Simulation summary

V4TiC5 (R-3m), under biaxial strain of +2% in the (0001) plane by AM05 => DOS within ~0.2 eV of EF 0.417 states/eV per atom
Pt4HgCu5 (P4/mmm) by DFT (r2SCAN) => DOS within ~0.2 eV of EF 0.590 states/eV per atom